CoAl (P63/mmc) was studied in r²SCAN, where its density of states within about 0.4 eV of the Fermi energy equals 0.644 states/eV per atom, its spin polarisation near the Fermi level equals -51.91 % and its largest single-site spin moment (m_max) equals 0.935 μB. Within r²SCAN, Sr2TiRuO6 (P4/mmm) is found to have a density of states within about 0.4 eV of the Fermi energy of 0.359 states/eV per atom. InGa3N4 (Cm) was studied in LDA, where its direction-averaged hole mass mh (harmonic mean) equals 0.345 m0. The point defect Ge_Se^0 in AuGaGeSe4 (I-4) (pure-element reservoirs, 35-atom supercell) was studied in r²SCAN (remark: doubtful: it includes the strain energy of another functional's geometry), where its ΔEf equals 1.84 eV. BaSrScTaO6 (F-43m) was studied in GGA-PBEsol, where its B0 equals 164 GPa. Within r²SCAN, ZrReSi (P-62m) (remark: doubtful: it includes the strain energy of another functional's geometry) is found to have a ΔEf of -0.83 eV per atom. A 2D sheet of ZrSSe (P3m1) (N = 2 layers) was studied in HSE06@PBE (remark: doubtful: the k-mesh, or the interpolation on it, may be too coarse), where its computed minimum direct band gap equals 2.239 eV. Within GGA-PBE, the (11-20) surface of CdSiNSb (P3m1) (9.8 Å film) is found to have an E_surf of 0.29 J/m2. Within GGA-PBE, the (001) surface of ScAlN2 (I41/amd) (4.2 Å film) is found to have a VBM depth below vacuum of 3.53 eV. The (100) surface of ZrO2 (P42/nmc) (5.3 Å film) was studied in LDA, where its E_surf equals 1.98 J/m2. Experimentally, ZrO2 (tetragonal, P42/nmc) has a mean surface energy of 0.9 J/m² (nanostructure, surface enthalpy, nanocrystalline samples, area from XRD crystallite size, oxide melt solution calorimetry). The (110) surface of Mn3Al (Fm-3m) (4.0 Å film) was studied in LDA (remark: not the ground state; doubtful: it includes the strain energy of another functional's geometry), where its E_surf equals 2.55 J/m2. Within GGA-PBEsol, PdCo6AgIn4 (Pmm2) is found to have a magnetization M of 0.63 μ_B/atom. MgPb2(11-20) surface (P-6m2) (3.5 Å thin film) was studied in PET-OMAD-S (machine-learned potential), where its E_surf equals 0.46 J/m2. Within PET-OMat-S (machine-learned potential), Ni2Au3Al3(110) surface (P4mm) (11.5 Å thin film) is found to have an E_surf of 0.79 J/m2. Within GGA-PBEsol, the point defect V_Zr^0 in ZrSiO (P4/nmm) (24-site supercell) is found to have a density of states within about 0.4 eV of the Fermi energy of 0.171 states/eV per atom. The point defect Ca_Na in elpasolite (dipotassium sodium hexafluoroaluminate) (substitution level 1/4) was studied in GGA-PBE, where its energy of substitution equals 1.17 eV.